Simulation summary

According to PBE+D3(BJ), Al8P7As [Cm] (+2% biaxial strain in the (010) plane) has a calculated min. direct gap of 0.428 eV.
According to PBEsol, CdZn3O4 [P3m1] (on the lattice of MgZn3O4) (remark: without LO-TO splitting) has a maximum zone-center phonon frequency (no LO-TO splitting) of 619 1/cm.
At the PBE level, AlGa2LuO6 [R3, rhombohedral] shows a conduction-band effective mass of 0.33 m_0.
At the PET-MAD-S 1.6 (machine-learned potential) level, α-B [R-3m] (+3% uniaxial strain along [1-100]) shows an E_strain of 7.881 meV per atom and a longitudinal stress in uniaxial tension (+) or compression (−) of 11.33 GPa.